Calculations on gaseous SnI3⁻ (singlet, anion of: tin triiodide) with ωB97X-D3(BJ) yield a harmonic wavenumber (mode 1 of 6 in ascending order) of 46 cm-1, a harmonic wavenumber (mode 2 of 6 in ascending order) of 48 cm-1, a harmonic wavenumber (mode 3 of 6 in ascending order) of 64 cm-1, a harmonic wavenumber (mode 4 of 6 in ascending order) of 174 cm-1, a harmonic wavenumber (mode 5 of 6 in ascending order) of 174 cm-1 and a harmonic wavenumber (mode 6 of 6 in ascending order) of 185 cm-1.
With r2SCAN, we obtain for a complex of N at an interstitial site and N at an interstitial site in Si (charge 0, C2h symmetry, local vibrational mode: the 6th highest of 8, mostly of atoms other than the defect's N and N) a harmonic wavenumber of 549 cm-1.
Calculations on the band of the O-C stretch of CH3 bonded to O (mixed with the bend of OH bonded to Si; skeletal bend at Si bonded to C and three O; 2 modes per cell) at the reacting site after the step O-H* + Si(nPr)(OMe)3 → O-Si(nPr)(OMe)2* + MeOH on amorphous SiO<sub>2</sub> surface with 4.1 OH groups per nm² (lateral cell size 1.5 nm²) with r²SCAN+rVV10 (remark: such values missed their lab check in r2SCAN+rVV10; one small patch, and a learned potential made the glass; the product may have lower forms) yield a harmonic wavenumber (intensity-weighted mean) of 1094 cm-1.
Calculations on a complex of H at an interstitial site and Zn incorporated on the Al sublattice in AlN (charge 0, C3v symmetry, local vibrational mode: the only one, mainly a stretch of N-H) with r2SCAN yield a harmonic wavenumber of 3492 cm-1, a harmonic wavenumber (D in place of the defect's H) of 2537 cm-1 and a harmonic wavenumber (¹⁵N in place of ¹⁴N at an N 1.01 Å from the defect's H) of 3485 cm-1.